First-principles data

Ta6MnAl6 (space group R-3m, #166) | DFT (r2SCAN) | NN Ta–Ta separation: 2.49 Å | NN Al–Al separation: 2.55 Å | nearest-neighbour Mn–Al distance: 2.55 Å | nearest-neighbour Ta–Al distance: 2.85 Å
Fe4Rh4Ir5 (space group I4/m, #87) | DFT (r2SCAN) | nearest-neighbour Fe–Ir distance: 2.61 Å | nearest-neighbour Rh–Ir distance: 2.64 Å
CaAuZnAl2 (space group I4mm, #107) | DFT (r2SCAN) | nearest-neighbour Au–Zn distance: 2.57 Å | nearest-neighbour Zn–Al distance: 2.58 Å | nearest-neighbour Ca–Zn distance: 3.20 Å
CeTbAgS4 (space group Imma, #74) | r2SCAN+rVV10 | nearest-neighbour Ag–S distance: 2.57 Å | nearest-neighbour Ce–S distance: 2.71 Å | nearest-neighbour Tb–S distance: 2.74 Å
KBr·H2O (space group Pmma, #51) | r2SCAN+rVV10 | nearest-neighbour O–H distance: 0.98 Å | nearest-neighbour H–Br distance: 2.36 Å | nearest-neighbour K–O distance: 2.73 Å
Ca3PtN (space group Pnma, #62) | DFT (r2SCAN) | nearest-neighbour Ca–N distance: 2.41 Å | nearest-neighbour Ca–Pt distance: 2.95 Å
Zn2TcBr8 (space group C2/m, #12) | r2SCAN+rVV10 | nearest-neighbour Zn–Br distance: 2.30 Å | nearest-neighbour Tc–Br distance: 2.52 Å
Mn2Pd9Te (space group P4/mmm, #123) | DFT (r2SCAN) | nearest-neighbour Mn–Pd distance: 2.74 Å | NN Pd–Pd separation: 2.76 Å | nearest-neighbour Pd–Te distance: 2.79 Å
Na2SnGe2O6(OH)2 (space group P-1, #2) | DFT (r2SCAN) | nearest-neighbour O–H distance: 0.97 Å | nearest-neighbour Ge–O distance: 1.72 Å | nearest-neighbour Sn–O distance: 2.04 Å | nearest-neighbour Na–O distance: 2.31 Å
FrNbS3 (space group Pnma, #62) | r2SCAN+rVV10 | nearest-neighbour Nb–S distance: 2.21 Å | nearest-neighbour Fr–S distance: 3.58 Å
K3MgPu2O9 (space group P-3m1, #164) | DFT (r2SCAN) | nearest-neighbour Pu–O distance: 1.96 Å | nearest-neighbour Mg–O distance: 2.13 Å | nearest-neighbour K–O distance: 2.88 Å
Mn3Si5 (space group P-4n2) | DFT (r2SCAN) | nearest-neighbour Mn–Si distance: 2.24 Å
In(NH3)(NH2)F2 (space group P21/c, #14) | r2SCAN+rVV10 | nearest-neighbour N–H distance: 1.02 Å | nearest-neighbour H–F distance: 1.83 Å | nearest-neighbour In–F distance: 2.12 Å
RbTlGe2F6 (space group C2/c, #15) | DFT (r2SCAN) | nearest-neighbour Ge–F distance: 1.82 Å | nearest-neighbour Tl–F distance: 2.56 Å | nearest-neighbour Rb–F distance: 2.78 Å
CaEu2IrO6 (space group P21/c, #14) | DFT (r2SCAN) | nearest-neighbour Ir–O distance: 1.97 Å | nearest-neighbour Ca–O distance: 2.26 Å | nearest-neighbour Eu–O distance: 2.36 Å
Y2Mn4Co3C3 (space group C2/c, #15) | DFT (r2SCAN) | nearest-neighbour Mn–C distance: 1.94 Å | nearest-neighbour Y–C distance: 2.37 Å | NN Co–Co separation: 2.58 Å
BiMnSe2 (space group R-3m, #166) | r2SCAN+rVV10 | nearest-neighbour Mn–Se distance: 2.54 Å | nearest-neighbour Bi–Se distance: 2.90 Å
CeCd2MnO6 (space group P21/c) | r2SCAN+U | nearest-neighbour Mn–O distance: 1.90 Å | nearest-neighbour Ce–O distance: 2.20 Å | nearest-neighbour Cd–O distance: 2.26 Å
Ba2PdIn7 (space group P-4m2, #115) | DFT (r2SCAN) | NN In–In separation: 2.82 Å | nearest-neighbour Pd–In distance: 2.82 Å | nearest-neighbour Ba–In distance: 3.74 Å
Cr6Rh5Ir (space group Immm, #71) | DFT (r2SCAN) | nearest-neighbour Cr–Ir distance: 2.66 Å | nearest-neighbour Cr–Rh distance: 2.66 Å
La2Co5Ni5 (space group Pmmm, #47) | DFT (r2SCAN) | NN Co–Co separation: 2.38 Å | nearest-neighbour Co–Ni distance: 2.43 Å | nearest-neighbour La–Co distance: 2.88 Å
Sr3CaZn2 (space group P4/mmm, #123) | DFT (r2SCAN) | nearest-neighbour Sr–Zn distance: 3.33 Å | NN Ca–Ca separation: 3.94 Å
Ba2NbO3N (space group Immm) | DFT (r2SCAN) | nearest-neighbour Nb–O distance: 2.04 Å | nearest-neighbour Nb–N distance: 2.06 Å | nearest-neighbour Ba–O distance: 2.74 Å
NaTl2AlF6 (space group R-3m, #166) | DFT (r2SCAN) | nearest-neighbour Al–F distance: 1.82 Å | nearest-neighbour Na–F distance: 2.18 Å | nearest-neighbour Tl–F distance: 2.93 Å
C5H13KN2O9P2 (space group P-1, #2) | r2SCAN+rVV10 | nearest-neighbour K–O distance: 2.68 Å
Ce2PuN3 (space group Immm, #71) | DFT (r2SCAN) | nearest-neighbour Pu–N distance: 2.50 Å | nearest-neighbour Ce–N distance: 2.51 Å
Ba2Mg7F18 (space group P-1, #2) | DFT (r2SCAN) | nearest-neighbour Mg–F distance: 1.91 Å | nearest-neighbour Ba–F distance: 2.73 Å
Na2ZrGeO5 (space group P21/c) | DFT (r2SCAN) | nearest-neighbour Ge–O distance: 1.74 Å | nearest-neighbour Zr–O distance: 2.01 Å | nearest-neighbour Na–O distance: 2.34 Å
ScAl2Sn (space group I4/mmm) | DFT (r2SCAN) | NN Al–Al separation: 2.87 Å | nearest-neighbour Sc–Sn distance: 2.87 Å
TlAgMnBr4 (space group P21/m, #11) | r2SCAN+U+rVV10 | nearest-neighbour Mn–Br distance: 2.48 Å | nearest-neighbour Ag–Br distance: 2.66 Å | nearest-neighbour Tl–Br distance: 3.26 Å
MgZrTi3S8 (space group R-3m, #166) | DFT (r2SCAN) | nearest-neighbour Ti–S distance: 2.44 Å | nearest-neighbour Zr–S distance: 2.54 Å | nearest-neighbour Mg–S distance: 2.56 Å
LaPtSn3 (space group Cmmm, #65) | DFT (r2SCAN) | nearest-neighbour Pt–Sn distance: 2.58 Å | nearest-neighbour La–Sn distance: 3.48 Å